Simulation summary

At the SevenNet-l3i5 (machine-learned potential) level, orthorhombic vanadium tungsten oxide VWO5 (space group Pmn21, no. 31) shows a compression modulus of 133 GPa.

According to GFN1-xTB (tight binding), rhombohedral Al5NP4 (space group R3m, no. 160) has a compression modulus of 72 GPa.

At the PET-OMat-S (machine-learned potential) level, monoclinic cobalt platinum nickel silicide CoPtNi6Si8 (space group Pm, no. 6) shows a compression modulus of 170 GPa.

At the r2SCAN meta-GGA level, hexagonal YGaO3 (space group P63cm) shows a compression modulus of 174 GPa.

At the PET-OMat-S (machine-learned potential) level, orthorhombic ruthenium cobalt palladium silicide RuCoPdSi6 (space group Imm2, no. 44) shows a compression modulus of 144 GPa.

At the MACE-MPA-0 (machine-learned potential) level, trigonal cadmium mercury zinc selenide CdHgZnSe3 (space group P3m1, no. 156) shows a compression modulus of 43 GPa.

At the DFT (PBEsol) level, tetragonal intermetallic FeAl2 (space group I4/mmm, no. 139) (on the lattice of RuAl2) shows a compression modulus of 104 GPa.

According to MACE-MPA-0 (machine-learned potential), IrCoNiSi6 (space group Imm2) has a compression modulus of 171 GPa.

According to PET-MAD-S 1.6 (machine-learned potential), In3NPAs (space group P3m1) has a compression modulus of 75 GPa.

According to MACE-MPA-0+D3(BJ) (machine-learned potential), BaPbSn2O6 (space group Pmm2) has a compression modulus of 128 GPa.

At the SevenNet-0 (machine-learned potential) level, tetragonal HfMoCN (space group I-4m2, no. 119) shows a compression modulus of 259 GPa.

At the MACE-MPA-0 (machine-learned potential) level, tetragonal TaWGe2Si2 (space group P4/mmm, no. 123) shows a compression modulus of 177 GPa.

At the Stillinger-Weber (force field) level, rhombohedral Hg7S4Se3 (space group R3m, no. 160) shows a compression modulus of 61 GPa.

At the DFT-LDA level, rocksalt vanadium(IV) carbide (space group Fm-3m, no. 225) shows a compression modulus of 348 GPa.

At the r2SCAN meta-GGA level, simple cubic arsenic shows a compression modulus of 90 GPa. Measurements on As (R-3m) find a bulk modulus of 63.1 GPa (298 K).

At the DFT (PBE) level, cubic tin nitride SnN (space group Fm-3m, no. 225) shows a compression modulus of 125 GPa.